Crystal; Symmetry; System; experiment; Method; Remark; Result
W3MoS2Te6; Pm; -1.2% uniaxial strain along [100]; -; r2SCAN+D3(BJ); -; V/N 24.2 Å^3/atom
BaO₆Ru₂Sr; Imm2; strained +4.5% in shear between [001] and [100]; -; PBE; -; "density of states N(E) averaged over approximately EF ± 0.2 eV 0.421 states/eV per atom; spin polarization near EF -32.68 %; maximum local spin moment 1.326 μ_B; strain-induced change in total energy 4.876 meV per atom; shear stress component 2.919 GPa"
NaZnVF6; P42nm; -; -; PBE+U; -; E_f -2.99 eV atom⁻¹
C₆GeSi₅; P3m1; pressure: 6 GPa; -; GFN1-xTB (tight binding); -; hole conductivity effective mass (directional harmonic mean) 1.060 m_0
Al₆NbW; C2/m; -; -; LDA; doubtful: it includes the strain energy of another functional's geometry; E_f -0.28 eV atom⁻¹
cubic SrTiO3; Pm-3m; -1% uniaxial strain along [110]; unstrained SrTiO3 (Pm-3m): smallest direct gap 3.74 eV (photoelectrolysis quantum efficiency); PBE; -; calculated direct band gap 2.157 eV
O₂PbSnSr₆; P4/mmm; under uniaxial strain of +2% in the [100] direction, other dimensions fixed; -; MACE-MPA-0+D3(BJ) (machine-learned potential); -; "strain-induced change in total energy 2.943 meV per atom; longitudinal stress in uniaxial tension (+) or compression (−) 1.715 GPa"
ordered AlP₀.₅As₀.₅; P4̄m2; -; -; PET-OMAD-S (machine-learned potential); -; E_f -0.49 eV atom⁻¹
ordered SnS₀.₄Se₀.₆; C2/m; -; -; MACE-MPA-0 (machine-learned potential); -; E_f -0.42 eV atom⁻¹
ZrCl4; P2/c; -2.4% biaxial strain in the (010) plane; -; PET-MAD-S 1.6+D3(BJ) (machine-learned potential); -; "strain-induced change in total energy 3.472 meV per atom; mean in-plane stress (negative in compression) -0.873 GPa"
CdPtInPb; F-43m; -; -; PET-OMat-S (machine-learned potential); -; E_f 0.01 eV atom⁻¹
CuO₄Sn₃; P4mm; -; -; optB88-vdW; -; density of states N(E) averaged over approximately EF ± 0.2 eV 0.202 states/eV per atom